{"compound": "an NbOI2-type monolayer of NbOI2", "system": "at +1% biaxial strain, uniform polarization reversal at fixed lattice, at the transition state", "method": "r2SCAN+rVV10", "remark": "not checked against measurements", "minimum Nb–O distance for 6-fold coordinated Nb [angstrom]": 1.82, "d_max(Nb–O) for 6-coordinated Nb [angstrom]": 2.11, "minimum Nb–I distance for 6-fold coordinated Nb [angstrom]": 2.78, "d_max(Nb–I) for 6-coordinated Nb [angstrom]": 2.91}